{"compound": "AsNaSn", "space_group": "#156", "method": "DFT-PBEsol", "Debye temperature from elastic wave velocities [K]": 212.1}
{"compound": "AgAu₄Ba₂MgZn₄", "space_group": "#12", "method": "DFT-PBEsol", "Debye temperature from elastic wave velocities [K]": 193.3}